DFT results

GaN(0001) with 75% of the surface Ga atoms terminated by NH<sub>2</sub> and 25% by NH<sub>3</sub>, after replacement of 8.6 NH<sub>2</sub>/nm² with Br, reaction NH2(surface) + 1/2 Br2(g) → Br(surface) + 1/2 N2(g) + H2(g), 1.05 nm² cell by HSE06//r2SCAN+rVV10 (remark: not checked against measurements; a rebuilt layer, which a real surface needn't reach; the polar slab has an unscreened field) -> mean energy of reaction for building up this coverage from zero -0.07 eV